{"compound": "interstitial H in a-InGaZnO₄ at a reduced density of 5.24 g/cm³", "method": "DD-PBE0", "remark": "a learned potential made the glass; not checked against measurements; some of its traps are shallow in r2SCAN, and may ionise in a larger cell", "standard deviation over sites of the transition level (+1/-1) [eV]": 0.24, "standard deviation over sites of the transition level (+1/-1, after any downhill hop at each charge) [eV]": 0.22}